DFT results

transition-state theory on rev-vdW-DF2//r2SCAN+rVV10 predicts that the reaction MoCl5 → MoCl4* + Cl* (with one of the surface's O pulled off it and onto the Mo in the product's settled form) on amorphous Ta2O5 with 4.7 OH per nm² (1.27 nm² cell, gas at 10 Pa) (remark: this method missed its lab check on sticking probabilities; a higher saddle may lie on the way; an upper limit; includes a surface proton's move; no saddle was found; one patch of a glass that a learned potential made; other bonds change too; the slab has a lower form) has a log10(r_net / s⁻¹) per site at 150 °C, competing reactions neglected of 4.2, a log10(r_net / s⁻¹) per site at 250 °C, competing reactions neglected of 4.1, a log10(r_net / s⁻¹) per site at 350 °C, competing reactions neglected of 4.0 and a log10(r_net / s⁻¹) per site at 450 °C, competing reactions neglected of 2.1.
r2SCAN on HSE06 geometries predicts that Cu on the Ti site (Cu_Ti) in anatase (titanium dioxide) (charge -2, spin 1/2, about C2v symmetry, nucleus: Ti with 6 O at 1.83 to 2.02 Å, 2.99 Å from the atom with the most spin, mean of 4 alike) (remark: not checked against measurements) has a quadrupole coupling constant eQV_zz/h for titanium-47 of -12.9 MHz.